substitutional O on the C site with added H near the SiO2/4H-SiC{0001} interface, 4.2 Å into the 4H-SiC from interface 1, the Si face, (0001), of 4H-SiC against SiO2 by r2SCAN meta-GGA (remark: one site in one model; a metastable level in HSE06; the same calculation in HSE06 missed its lab check) => +3/+2 CTL referenced to the 4H-SiC VBM 0.95 eV